DFT results

Crystal, Space group, Method, Result
lanthanum manganese palladium germanide (La₂MnPd₃Ge₄), P4̄m2, DFT (r2SCAN), magnetic moment 0.00 μB per atom
potassium barium protactinium telluride (K₂BaPaTe₄), P2/m, r2SCAN+rVV10, "band centre from the valence band top (filled shells, Pa 5f) -0.66 eV; electrons per atom (filled shells, Te 5s) 1.7; band centre from the valence band top (filled shells, Te 5s) -10.41 eV; electrons per atom (filled shells, Te 5p) 4.9; band centre from the valence band top (filled shells, Te 5p) -2.01 eV"
intermetallic CoRuIr₆, P4/mmm, DFT (r2SCAN), bulk modulus 343 GPa
Ca3Ga2Sb4, C2/c, r2SCAN+rVV10, energy above hull 50 meV/atom; cohesive energy 3.42 eV/atom; density 4.71 g/cm³; formation energy with spin-orbit coupling -0.770 eV/atom
holmium telluride (Ho₂Te₅), Cmcm, r2SCAN+rVV10, width of hyperbolic range 1.78 eV; mean interband ε2 from 800 to 2500 nm 11
thorium titanium oxide (ThTiO₄), I4₁/amd, DFT (r2SCAN), nearest neighbours (Ti–O) 1.81 Å; nearest neighbours (Th–O) 2.36 Å
intermetallic Fe₃Zn₄, I4/mmm, DFT (r2SCAN), unscreened plasma energy of free electrons 6.49 eV; least unscreened plasma energy over polarisations 5.91 eV; lowest plasmon 14.12 eV; plasmonic quality −ε1/ε2 at 633 nm 0.47; sunlight absorbed by an opaque piece 33 %; daylight through a 10 nm film 29 %
K₂PdCl₂F₄, I4/mmm, DFT (r2SCAN), electron density of states mass 1.0 m_e; effective density of conduction states at 300 K 2.6e+19 per cm³; distance to the next conduction band 0.88 eV; hole mass 3.3 m_e; hole density of states mass 6.1 m_e; effective density of valence states at 300 K 3.8e+20 per cm³
intermetallic Th₂Al, I4/mcm, DFT (r2SCAN), states at the Fermi level per eV per atom of its element (Th 6d) 0.79; states at the Fermi level per eV per atom of its element (Th 5f) 0.23; states at the Fermi level per eV per atom of its element (Al 3p) 0.44
K₃FeTe₂O₉, P3̄m1, r2SCAN+U, mean Bader basin volume (K) 15.1 Å³; mean Bader basin volume (Fe) 7.6 Å³; mean Bader basin volume (Te) 8.6 Å³; mean Bader basin volume (O) 12.6 Å³
indium tin oxide (In₂SnO₅), Cmcm, DFT (r2SCAN), electron effective mass 0.24 electron masses
intermetallic Mg₂CuZn₂, Cmc2₁, DFT (r2SCAN), permittivity at 633 nm (ε1) -25; permittivity at 633 nm (ε2) 22
barium nickel scandium sulfide (BaNiSc₂S₄), Cmcm, DFT (r2SCAN), "band centre from the valence band top (filled shells, S 3p) -4.41 eV"
intermetallic RuPt₅, C2/m, DFT (r2SCAN), states at the Fermi level per eV per atom of its element (Ru 4d) 1.78; states at the Fermi level per eV per atom of its element (Pt 5d) 1.25
RbK2OsO4, I-4m2, DFT (r2SCAN), distance to the next valence band of its spin 1.60 eV
rubidium silver tin sulfide (Rb₂AgSn₃S₈), R3m, r2SCAN+rVV10, "sizes of spin moments (with spin-orbit coupling, Ag) 0.25 μB"
La4Rh3Pt, Pmm2, DFT (r2SCAN), plasma frequency 3.58 eV; rms Fermi velocity 5.33 ×10⁵ m/s; resistivity times mean free path 21.5 ×10⁻¹⁶ Ω m²; lowest plasma frequency 3.40 eV; highest plasma frequency 3.85 eV; resistivity times mean free path along best axis 19.0 ×10⁻¹⁶ Ω m²
strontium palladium silicide (SrPd₄Si₂), P4₂/mnm, DFT (r2SCAN), bulk modulus 132 GPa
cesium osmium rhodium phosphide (CsOsRhP₂), I4̄m2, DFT (r2SCAN), field gradient Vzz (Cs) -10.1 ×10²¹ V/m²; field gradient's asymmetry (Cs) 0.00; quadrupole coupling size (Cs) 0.834 MHz; highest NQR line (Cs) 0.179 MHz; field gradient Vzz (Rh) 6.14 ×10²¹ V/m²; field gradient's asymmetry (Rh) 0.00
Pd5Cu4Al, P4/mmm, DFT (r2SCAN), absorption of a small sphere in water (400 to 700 nm) 21 μm²/μm³; absorption of a small sphere in water (700 to 1350 nm) 4.2 μm²/μm³
Zr₃NiIr₂Ga₂Al, Amm2, DFT (r2SCAN), permittivity at 633 nm (ε1) 6.8; permittivity at 633 nm (ε2) 24
intermetallic BaAuInGa₂, Imm2, DFT (r2SCAN), field gradient Vzz (Ba) 6.76 ×10²¹ V/m²; field gradient's asymmetry (Ba) 0.03; quadrupole coupling size (Ba) 38.6 MHz; highest NQR line (Ba) 19.3 MHz; field gradient Vzz (In) -9.25 ×10²¹ V/m²; field gradient's asymmetry (In) 0.03
Ti5Bi, P-62m, DFT (r2SCAN), magnetisation 0.003 T; spin polarisation at Fermi level 12 %
manganese chromium oxide (Mn₃Cr₂O₈), C2/m, hybrid DFT (HSE06), theoretical least direct gap 2.97 eV